crystal, space group, case, method, remark, result
AgNbSe3, "Cmcm, no. 63", "(100) face, film thickness 6.9 Å", r2SCAN+SOC, doubtful: it includes the strain energy of another functional's geometry, specific surface energy 0.63 J m-2
Rb2NaRhCl6, "P-3m1, no. 164", "(10-10) face, film thickness 6.0 Å", LDA, doubtful: it includes the strain energy of another functional's geometry, specific surface energy 0.15 J m-2
MgSc3Ni2, P4/mmm, "(101) surface, 9.1 Å film", r2SCAN+rVV10, -, specific surface energy 1.81 J m-2
ScCuZrSe4, "Imma, no. 74", "substitutional Ti on the Sc site, 1/4 substitution", WC, doubtful, total magnetic moment per cell 0.453 μ_B; maximum spin magnetic moment on a single atom 0.261 μ_B
SrSiO3, Pm-3m, "Pb substituting for Sr, 1 in 8", HSE06, -, theoretical largest eigenvalue gap in the neighborhood of the Fermi level 4.418 eV; theoretical E_LUMO − E_HOMO 4.418 eV
Ta2MoN3, P-6m2, "(11-20) surface, 8.7 Å film", HSE06, -, theoretical band-gap energy 0.00 eV
CoNiCuAl3, "P4mm, no. 99", -, PBEsol, -, formation enthalpy -0.51 eV/atom
Ga4BP5, "R3m, no. 160", "(11-20) face, film thickness 5.6 Å", LDA, -, theoretical band-gap energy 0.22 eV
ordered YTe0.5Se0.5, "P63/mmc, no. 194", "neutral Te antisite on the Se site, 32-atom host supercell", r2SCAN, -, N(E) within ~0.4 eV of E_F 0.361 states/eV per atom
ScNbPd6, "P4/mmm, no. 123", "substitutional Ni on the Pd site (next to 4 Nb and 8 Pd), 1/24 substitution", r2SCAN, -, substitution energy E_sub 0.41 eV
stannite Cu2CdSnTe4, -, -, LDA, -, theoretical largest eigenvalue gap in the neighborhood of the Fermi level 0.475 eV; theoretical E_LUMO − E_HOMO 0.000 eV
HfTi4C5, I4/m, "neutral C vacancy (next to 1 Hf and 5 Ti), 40-atom cell", optB88-vdW, -, N(E) within ~0.4 eV of E_F 0.203 states/eV per atom
rutile VO2, P42/mnm, "Sn substituting for V, 1 in 8", vdW-DF-cx, -, N(E) within ~0.4 eV of E_F 0.475 states/eV per atom; spin polarisation of the electronic states near the Fermi level 77.00 %; total magnetic moment per cell 6.972 μ_B; maximum spin magnetic moment on a single atom 1.243 μ_B
BaAlSiH, "P3m1, no. 156", -, HLE17, -, theoretical band-gap energy 1.24 eV
SrMg6Zn4, "P-6m2, no. 187", -, PET-OMAD-S (machine-learned potential), -, volume per atom 20.9 Å³ per atom
Nb5MoN6, "P-31m, no. 162", -, PBEsol, -, volume per atom 10.5 Å³ per atom
Mg2NiBr6, "C2/m, no. 12", "2D slab, 1 monolayer", r2SCAN+rVV10, -, formation enthalpy -1.52 eV/atom
pseudobrookite-type FeTi2O5, -, "(001) face, film thickness 10.0 Å", HLE16, -, electron affinity (EA) 5.56 eV
Y3MoO6, "R-3, no. 148", "substitutional Ti on the Y site, x_Ti = 16.7%", PBEsol+DMFT, -, largest screened d-shell local moment in the paramagnetic phase 2.753 μ_B; highest instantaneous on-site magnetic moment of the d electrons 2.922 μ_B
Ba2CdAsBi, "Cmc21, no. 36", "(110) face, film thickness 18.3 Å", PET-OMAD-S (machine-learned potential), -, specific surface energy 0.57 J m-2
LaZr2Sn, Cmcm, "(001) surface, 8.8 Å film", HSE06, doubtful: it includes the strain energy of another functional's geometry, specific surface energy 1.44 J m-2
SiBiTe3, P-31m, "sheet, 2 layers", HSE06+D3, -, energy of cleavage 0.20 J m-2
MnCo5Ga2, "I4/mmm, no. 139", "(100) face, film thickness 8.0 Å", HSE06, -, total magnetic moment per atom 1.52 μ_B/atom
CaPdIn, P31m, "Pt substituting for Pd (next to 3 Ca and 6 In), 1 in 9", LDA, -, N(E) within ~0.4 eV of E_F 0.489 states/eV per atom
LiAg3Br4, "I-42m, no. 121", "neutral vacant Li site, pure-element reservoirs, 32-atom supercell", r2SCAN, -, ΔE_f 3.66 eV
MgCo2B2, "I4/mmm, no. 139", "(100) face, film thickness 3.4 Å", r2SCAN, -, ⟨d_NN⟩ 1.964 angstrom; extent of the slab's atomic coordinates along the surface normal 2.333 angstrom; shortest interatomic distance 1.742 angstrom
RbAuS2, "Cmcm, no. 63", "(100) face, film thickness 14.2 Å", mBEEF, doubtful: it includes the strain energy of another functional's geometry, specific surface energy 0.20 J m-2
TiSnS4, "P21/c, no. 14", -, LDA, -, lowest optical phonon frequency at Γ (imaginary shown as negative) 68.94 cm^-1
WC-type NbN, -, "substitutional Ag on the Nb site, 1/27 substitution", PBEsol, "doubtful: the average over energy may be far from the value at the Fermi level itself, and can even change the other way", N(E) within ~0.4 eV of E_F 0.164 states/eV per atom
ZrWN, "P4/nmm, no. 129", "neutral native N interstitial, pure-element reservoirs, 24-atom supercell", optPBE-vdW, doubtful: it includes the strain energy of another functional's geometry, ΔE_f -3.08 eV
Al4N3P, P3m1, -, r2SCAN, -, unit-cell edge length a 3.269 angstrom; c lattice constant 10.76 angstrom; mass density 3.018 g cm⁻³; ⟨d_NN⟩ 1.942 angstrom; shortest interatomic distance 1.893 angstrom
Tl2PtCl6, Fm-3m, "Fe substituting for Pt, 1 in 4", PBEsol+SOC, -, total magnetic moment per cell 2.002 μ_B; maximum spin magnetic moment on a single atom 1.853 μ_B; maximum magnitude of the site-projected orbital moment 0.459 μ_B